Calculations on an O atom (bonded to 1 In and 2 Ga; 2.65 Å from the defect) at an O vacancy holding one H (charge +1; as H on metal; the missing O was bonded to 1 In, 1 Ga and 1 Zn; nearest metals Ga at 2.0 Å, In at 2.1 Å, Zn at 2.7 Å, In at 3.1 Å and Ga at 3.4 Å) in a-InGaZnO4 (cooling rate 270 K/ps) with r2SCAN (remark: not checked against measurements; a learned potential made the glass; without the cell's charged background, about 0.2 eV higher per unit of positive charge; with the core hole its sign may differ) yield an initial-state O 1s binding-energy shift (relative to its element's mean in the defect-free film) of 0.03 eV and an initial-state O 1s binding-energy shift (relative to the same atom without the defect) of 0.11 eV.